an extra Ge atom in hydrogenated amorphous silicon nitride (SiN:H) with 20% H (charge +4, mean over cells' lowest sites) was studied in DFT-r2SCAN (remark: this method missed its lab check; the glass is a bond-switching model; the guest binds to a flaw of the glass in some cells), where its dNN of Ge equals 1.79 Å.
Within DFT-PBEsol, germanium replacing iridium at the 60-degree (1/2)⟨110⟩ dislocation in cubic Ir in #225 (dislocation with b = 1/2⟨110⟩ lying along ⟨110⟩ in the (111) slip plane, defect–image distance 8.1 Å along the line) is found to have a nearest-neighbor distance of Ge at the dislocation core of 2.55 Å, a Loewdin partial charge of the germanium atom at the dislocation core of -0.39 e, a lowest-energy site to core center distance of 4.3 Å and an excess Voronoi volume of the lowest-energy site, evaluated in the undecorated dislocation core of 8.2 %.
Within DFT-r2SCAN, an interstitial Ge in fluorinated silica glass (SiOF) containing 7% F (net charge +1, mean of per-cell minimum-energy sites) (remark: this method missed its lab check; the glass is a bond-switching model) is found to have a dNN of Ge of 2.16 Å.
Germanium replacing silicon at the Shockley partial of 30° character in cubic Si in #227 (Burgers vector 1/6⟨112⟩, line along ⟨110⟩, glide plane (111), core structure: glide set, with its core atoms paired along the line, one defect per 15.4 Å of line) was studied in DFT-r2SCAN, where its dNN(Ge), bulk, q = 0 equals 2.39 Å, its Lowdin charge of Ge, bulk defect in charge state 0 equals -0.08 e and its relaxation volume in the bulk, charge state 0 equals 2.2 Å3.
Ge substituting for P at an undissociated screw dislocation in cubic GaP in #216 (Burgers vector 1/2⟨110⟩, line along ⟨110⟩, core structure: glide set, reconstructed with a double period, one defect per 15.4 Å of line) was studied in DFT-r2SCAN, where its dNN(Ge), bulk, q = -1 equals 2.37 Å and its Lowdin charge of Ge, bulk defect in charge state -1 equals -0.18 e.
Within DFT-r2SCAN, an Ge atom dissolved interstitially in amorphous Al2O3 (net charge +1, mean of per-cell minimum-energy sites) (remark: this method missed its lab check; a learned potential made the glass) is found to have a dNN of Ge of 1.95 Å.
Within DFT-PBEsol, Ge on Ru's site at the basal ⟨a⟩ edge dislocation in Ru in P63/mmc (Burgers vector 1/3⟨11-20⟩, line along ⟨1-100⟩, glide plane (0001), one defect per 9.3 Å of line) is found to have a nearest-neighbor distance of Ge at the dislocation core of 2.44 Å, a Loewdin partial charge of the germanium atom at the dislocation core of -0.40 e, a lowest-energy site to core center distance of 1.9 Å and an excess Voronoi volume of the lowest-energy site, evaluated in the undecorated dislocation core of 8.9 %.
Ge on Co's site at the basal ⟨a⟩ edge dislocation in Co in P63/mmc (Burgers vector 1/3⟨11-20⟩, line along ⟨1-100⟩, glide plane (0001), one defect per 8.7 Å of line) was studied in RPBE, where its distance between Ge and its closest neighboring atom in the bulk equals 2.54 Å, its Lowdin charge of Ge, bulk equals -0.82 e and its Hirshfeld μ(Ge), bulk site equals 0.10 μB.
Within DFT-r2SCAN, an extra Ge atom in amorphous Si3N4 (charge +4, mean over cells' lowest sites) (remark: this method missed its lab check; a learned potential made the glass; the guest binds to a flaw of the glass in some cells) is found to have a dNN of Ge of 1.80 Å.